crystal, space group, method, remark, result
LuScTa2O8, P2, DFT (r2SCAN), -, G_VRH 70.37 GPa; Young's modulus (Voigt–Reuss–Hill average) 185.7 GPa; maximum phonon frequency at Γ (simulation cell) 827.5 1/cm; formation energy referenced to the P2/c phases of ScTaO4 and LuTaO4 9.717 meV per atom; VRH Poisson's ratio 0.319; longitudinal sound speed in the polycrystalline material 5.720 km/s
Be3CdS3Se, R3m, PET-MAD-S 1.6+D3(BJ) (machine-learned potential), -, G_VRH 40.78 GPa; Young's modulus (Voigt–Reuss–Hill average) 104.3 GPa; single-crystal elastic constant C11 130.1 GPa; single-crystal elastic constant C12 41.64 GPa; single-crystal elastic constant C13 46.48 GPa; single-crystal elastic constant C33 189.9 GPa
Hf2Nb2CN3, P4mm, PET-OMAD-S (machine-learned potential), -, G_VRH 158.3 GPa; Young's modulus (Voigt–Reuss–Hill average) 393.9 GPa; single-crystal elastic constant C11 473.3 GPa; single-crystal elastic constant C12 223.9 GPa; single-crystal elastic constant C13 92.43 GPa; single-crystal elastic constant C33 544.7 GPa
VCr3S6, R-3, MACE-MPA-0 (machine-learned potential), not the ground state, G_VRH 45.16 GPa; Young's modulus (Voigt–Reuss–Hill average) 109.7 GPa; single-crystal elastic constant C11 136.3 GPa; single-crystal elastic constant C12 46.66 GPa; single-crystal elastic constant C13 30.43 GPa; single-crystal elastic constant C33 98.86 GPa
Al5BiAs2Se3, Pmm2, SevenNet-l3i5 (machine-learned potential), -, G_VRH 17.03 GPa; Young's modulus (Voigt–Reuss–Hill average) 44.23 GPa; maximum phonon frequency at Γ (simulation cell) 382.0 1/cm; formation energy referenced to the Pmm2 phases of Al5As3Se3 and Al5Bi3Se3 26.02 meV per atom; VRH Poisson's ratio 0.298; longitudinal sound speed in the polycrystalline material 3.804 km/s
NaAlP2Se3S3, P1, PET-MAD-S 1.6+D3(BJ) (machine-learned potential), -, G_VRH 16.90 GPa; Young's modulus (Voigt–Reuss–Hill average) 42.30 GPa; maximum phonon frequency at Γ (simulation cell) 532.0 1/cm; formation energy referenced to the C2 phases of NaAlP2Se6 and NaAlP2S6 5.246 meV per atom; VRH Poisson's ratio 0.251
KNaTl2I4, P2/m, MACE-MPA-0 (machine-learned potential), -, G_VRH 6.01 GPa; Young's modulus (Voigt–Reuss–Hill average) 15.64 GPa; VRH Poisson's ratio 0.302; longitudinal sound speed in the polycrystalline material 2.117 km/s; transverse wave speed cT in a polycrystalline solid 1.128 km/s; Debye temperature from elastic constants 107.1 K
TiV3In2C2, P3m1, PET-MAD-S 1.6 (machine-learned potential), -, G_VRH 88.35 GPa; Young's modulus (Voigt–Reuss–Hill average) 216.8 GPa; single-crystal elastic constant C11 248.9 GPa; single-crystal elastic constant C12 76.91 GPa; single-crystal elastic constant C13 75.97 GPa; single-crystal elastic constant C33 236.8 GPa
BaPtTe, P-6m2, PET-OMat-S (machine-learned potential), -, G_VRH 25.48 GPa; Young's modulus (Voigt–Reuss–Hill average) 66.09 GPa; single-crystal elastic constant C11 112.4 GPa; single-crystal elastic constant C12 61.13 GPa; single-crystal elastic constant C13 24.87 GPa; single-crystal elastic constant C33 70.39 GPa
Ba4Zn4SiGePb2, Imm2, SevenNet-l3i5 (machine-learned potential), -, G_VRH 14.75 GPa; Young's modulus (Voigt–Reuss–Hill average) 38.50 GPa; maximum phonon frequency at Γ (simulation cell) 171.8 1/cm; formation energy referenced to the P-6m2 phases of Ba2Zn2SiPb and Ba2Zn2GePb -1.748 meV per atom; VRH Poisson's ratio 0.305; longitudinal sound speed in the polycrystalline material 2.987 km/s
Cr3WSi8, C222, hybrid DFT (HSE06), -, G_VRH 152.0 GPa; Young's modulus (Voigt–Reuss–Hill average) 373.4 GPa; maximum phonon frequency at Γ (simulation cell) 504.1 1/cm; VRH Poisson's ratio 0.228; longitudinal sound speed in the polycrystalline material 8.125 km/s; transverse wave speed cT in a polycrystalline solid 4.822 km/s
RbBiCl3F, Cm, DFT (r2SCAN), -, G_VRH 9.76 GPa; Young's modulus (Voigt–Reuss–Hill average) 24.38 GPa; VRH Poisson's ratio 0.249; longitudinal sound speed in the polycrystalline material 2.774 km/s; transverse wave speed cT in a polycrystalline solid 1.602 km/s
Cr2Sn3Ge, Amm2, hybrid DFT (HSE06), -, G_VRH 76.99 GPa; Young's modulus (Voigt–Reuss–Hill average) 191.0 GPa; maximum phonon frequency at Γ (simulation cell) 282.1 1/cm; formation energy referenced to the I4/mmm phases of CrSn2 and CrGe2 50.00 meV per atom; VRH Poisson's ratio 0.240; longitudinal sound speed in the polycrystalline material 5.112 km/s
Ti3W2Al, P4/mmm, PET-OMat-S (machine-learned potential), -, G_VRH 42.56 GPa; Young's modulus (Voigt–Reuss–Hill average) 116.6 GPa; single-crystal elastic constant C11 194.2 GPa; single-crystal elastic constant C12 142.0 GPa; single-crystal elastic constant C13 117.8 GPa; single-crystal elastic constant C33 199.7 GPa
Cd2Zn3Se3Te2, R3m, DFT-PBEsol, -, G_VRH 19.72 GPa; Young's modulus (Voigt–Reuss–Hill average) 52.52 GPa; single-crystal elastic constant C11 80.29 GPa; single-crystal elastic constant C12 36.96 GPa; single-crystal elastic constant C13 34.64 GPa; single-crystal elastic constant C33 95.48 GPa
LuSc5N6, P-3m1, PET-MAD-S 1.6 (machine-learned potential), -, G_VRH 166.2 GPa; Young's modulus (Voigt–Reuss–Hill average) 388.0 GPa; single-crystal elastic constant C11 415.2 GPa; single-crystal elastic constant C12 84.74 GPa; single-crystal elastic constant C13 81.77 GPa; single-crystal elastic constant C33 422.2 GPa
Ag2InAlTe2Se2, P1, MACE-MPA-0 (machine-learned potential), -, G_VRH 14.18 GPa; Young's modulus (Voigt–Reuss–Hill average) 38.09 GPa; VRH Poisson's ratio 0.343; longitudinal sound speed in the polycrystalline material 3.346 km/s; transverse wave speed cT in a polycrystalline solid 1.635 km/s; Debye temperature from elastic constants 175.7 K
Cd3ZnTe4, R3m, PET-MAD-S 1.6+D3(BJ) (machine-learned potential), -, G_VRH 14.86 GPa; Young's modulus (Voigt–Reuss–Hill average) 39.87 GPa; single-crystal elastic constant C11 64.69 GPa; single-crystal elastic constant C12 30.84 GPa; single-crystal elastic constant C13 27.97 GPa; single-crystal elastic constant C33 74.23 GPa
TiCr5, C2/m, MACE-MPA-0 (machine-learned potential), -, G_VRH 71.39 GPa; Young's modulus (Voigt–Reuss–Hill average) 190.1 GPa; VRH Poisson's ratio 0.331; longitudinal sound speed in the polycrystalline material 6.425 km/s; transverse wave speed cT in a polycrystalline solid 3.227 km/s; Debye temperature from elastic constants 465.2 K
Li2HgGeS2Te2, C2, DFT-PBEsol, -, G_VRH 14.03 GPa; Young's modulus (Voigt–Reuss–Hill average) 37.15 GPa; VRH Poisson's ratio 0.324; longitudinal sound speed in the polycrystalline material 3.267 km/s; transverse wave speed cT in a polycrystalline solid 1.666 km/s
Ti2VMoN2, Imm2, PET-OMAD-S (machine-learned potential), -, G_VRH 90.41 GPa; Young's modulus (Voigt–Reuss–Hill average) 235.4 GPa; VRH Poisson's ratio 0.302; longitudinal sound speed in the polycrystalline material 7.037 km/s; transverse wave speed cT in a polycrystalline solid 3.748 km/s; Debye temperature from elastic constants 550.1 K
Li2MnSnSe4, I-4, DFT-PBEsol, -, G_VRH 11.46 GPa; Young's modulus (Voigt–Reuss–Hill average) 30.86 GPa; maximum local spin moment 4.134 Bohr magnetons; VRH Poisson's ratio 0.346; longitudinal sound speed in the polycrystalline material 3.397 km/s; transverse wave speed cT in a polycrystalline solid 1.648 km/s
Cu2AuBiSe4, I-42m, SevenNet-0 (machine-learned potential), -, G_VRH 6.42 GPa; Young's modulus (Voigt–Reuss–Hill average) 18.53 GPa; single-crystal elastic constant C11 59.27 GPa; single-crystal elastic constant C12 52.36 GPa; single-crystal elastic constant C13 52.96 GPa; single-crystal elastic constant C33 64.07 GPa
TaRuCoZn, F-43m, SevenNet-l3i5 (machine-learned potential), -, G_VRH 50.50 GPa; Young's modulus (Voigt–Reuss–Hill average) 141.6 GPa; single-crystal elastic constant C11 271.6 GPa; single-crystal elastic constant C12 223.6 GPa; single-crystal elastic constant C44 82.71 GPa; VRH Poisson's ratio 0.402
CsYCdCl6, P312, DFT-PBEsol, -, G_VRH 5.31 GPa; Young's modulus (Voigt–Reuss–Hill average) 14.21 GPa; single-crystal elastic constant C11 28.04 GPa; single-crystal elastic constant C12 14.91 GPa; single-crystal elastic constant C13 10.62 GPa
Hg3S2Se, Pmn21, DFT-PBEsol, -, G_VRH 15.19 GPa; Young's modulus (Voigt–Reuss–Hill average) 41.84 GPa; VRH Poisson's ratio 0.378; longitudinal sound speed in the polycrystalline material 3.147 km/s; transverse wave speed cT in a polycrystalline solid 1.396 km/s; Debye temperature from elastic constants 157.4 K
VPd3Au2, Cmmm, SevenNet-l3i5 (machine-learned potential), not the ground state, G_VRH 41.08 GPa; Young's modulus (Voigt–Reuss–Hill average) 112.4 GPa; VRH Poisson's ratio 0.368; longitudinal sound speed in the polycrystalline material 3.868 km/s; transverse wave speed cT in a polycrystalline solid 1.766 km/s; Debye temperature from elastic constants 234.9 K
Ta2PtAl3, R-3m, MACE-MPA-0 (machine-learned potential), -, G_VRH 100.1 GPa; Young's modulus (Voigt–Reuss–Hill average) 259.0 GPa; single-crystal elastic constant C11 344.1 GPa; single-crystal elastic constant C12 152.2 GPa; single-crystal elastic constant C13 130.5 GPa; single-crystal elastic constant C33 365.9 GPa
Hg3SSe2, Cc, MACE-MPA-0 (machine-learned potential), -, G_VRH 13.09 GPa; Young's modulus (Voigt–Reuss–Hill average) 35.56 GPa; maximum phonon frequency at Γ (simulation cell) 229.0 1/cm; VRH Poisson's ratio 0.358; longitudinal sound speed in the polycrystalline material 2.836 km/s; transverse wave speed cT in a polycrystalline solid 1.332 km/s
In5AlP6, P3m1, PET-MAD-S 1.6 (machine-learned potential), -, G_VRH 32.69 GPa; Young's modulus (Voigt–Reuss–Hill average) 84.41 GPa; single-crystal elastic constant C11 113.4 GPa; single-crystal elastic constant C12 51.16 GPa; single-crystal elastic constant C13 34.64 GPa; single-crystal elastic constant C33 139.0 GPa
PdNi2Ge4, R-3m, MACE-MPA-0 (machine-learned potential), -, G_VRH 39.97 GPa; Young's modulus (Voigt–Reuss–Hill average) 107.5 GPa; single-crystal elastic constant C11 147.6 GPa; single-crystal elastic constant C12 99.52 GPa; single-crystal elastic constant C13 82.15 GPa; single-crystal elastic constant C33 228.2 GPa
Cd2AsP3, C2, PET-MAD-S 1.6 (machine-learned potential), -, G_VRH 23.86 GPa; Young's modulus (Voigt–Reuss–Hill average) 60.61 GPa; maximum phonon frequency at Γ (simulation cell) 423.1 1/cm; formation energy referenced to the I4122 phases of CdAs2 and CdP2 9.786 meV per atom; VRH Poisson's ratio 0.270; longitudinal sound speed in the polycrystalline material 4.028 km/s